Compound; Symmetry; Case; Method; Remark; Ionisation energy [eV]
Rb₄Hg₂O(010); #12; d_slab = 8.5 Å; GGA-PBEsol; doubtful: the cells may differ in a second way, such as a distortion that only some of them made, so their differences needn't come from the stated change; 1.9
ordered Cd₀.₈Zn₀.₂S(010); #44; d_slab = 10.2 Å; GGA-PBEsol; -; 5.9
MgSnSb₂(110); #122; d_slab = 6.9 Å; r²SCAN; -; 5.0
Al₅NAs₄(010); #8; d_slab = 3.8 Å; GGA-PBEsol; -; 5.6
RbNaS(100); #129; d_slab = 7.0 Å; TASK; -; 3.5
TlCdInBr₆; -; (112̄0) slab, thickness of about 10 Å, with substitution of the outermost Br by I; GGA-PBEsol; -; 6.6
NaTaBr6; C2/m; sheet, 2 layers; r²SCAN; -; 7.3
YAlCO(112̄0); #186; d_slab = 3.4 Å; r²SCAN; -; 3.6
AgCoCl₃; #36; ultrathin sheet, 2L; HSE06+D3; not the ground state; 7.6
orthorhombic LaYO3; Pnma; (100) surface, 6.0 Å film; vdW-DF-cx; -; 5.0
LaVO₄(001); #88; d_slab = 5.9 Å; WC; -; 6.6
ZnPo(110); #216; d_slab = 11.1 Å; optB86b-vdW; -; 4.8